Calculated properties

Cr$_{2}$InCl$_{6}$ (P$\bar{3}$1m) by DFT-HSE06 => net magnetic moment 0.78 μB/atom
ScHfZr$_{6}$ (P$\bar{6}$m2), Ta-for-Zr substitution (Ta$_\text{Zr}$) (site 1 of 2), 1 in every 18 substituted by DFT-PBEsol => substitution energy 0.56 eV